Computed values

When La2Lu2Te2SeS [P2/m] is calculated with AM05 (remark: doubtful: it includes the strain energy of another functional's geometry), the alloy formation enthalpy from the P2/m parent compounds La4Te2SeS and Lu4Te2SeS is 73.12 meV/atom.